Q: What does HSE06 give for Co on B's site in BN in F-43m (charge 0, spin 1, about Cs symmetry)?
A: The total boron spin population is 0.07 electrons, the total cobalt spin population is 1.64 electrons and the total nitrogen spin population is 0.30 electrons.

Task: estimate the r2SCAN on HSE06 geometries result for P_C–B_C in 4H-CSi (4H, q = +1, S = 1/2, C(k)–C(k) sites, approx. C1 symmetry).
Answer: total boron spin population 0.30 electrons, total carbon spin population 0.42 electrons, total phosphorus spin population 0.08 electrons and total silicon spin population 0.19 electrons

Q: What does DD-PBE0 on HSE06 geometries give for Ti_Mg–B_Mg in rock-salt MgO (net charge -1, S = 1 spin state, roughly Cs-symmetric)?
A: The total boron spin population is 0.36 electrons, the total magnesium spin population is 0.04 electrons, the total oxygen spin population is 0.27 electrons and the total titanium spin population is 1.33 electrons.